DFT results

| crystal | space group | functional | enthalpy of formation [eV atom⁻¹] |
|---|---|---|---|
| Na<sub>2</sub>PtAs<sub>2</sub> | Cmcm | r²SCAN+rVV10 | -0.5 |
| Tl<sub>3</sub>GaCl<sub>6</sub> | P2<sub>1</sub>/c | GGA-PBE | -1.1 |
| Ra2SrMoO6 | P63mc | r²SCAN | -2.7 |
| Fe<sub>4</sub>CoNi<sub>3</sub> | P4/mmm | r²SCAN | -0.1 |